DFT-r2SCAN gives GdPtPb [P-62m] (remark: the magnetic order is undecided) a net spin moment of 0.00 μB per atom. DFT-r2SCAN gives LaPtGeSi2 [I4mm, No. 107] a net spin moment of 0.00 μB per atom. rev-vdW-DF2 predicts that PbInO2Cl [I4mm, No. 107] has a net spin moment of 0.00 μB per atom. DFT-r2SCAN gives ReAlSi [P4/nmm, No. 129] a net spin moment of 0.00 μB per atom.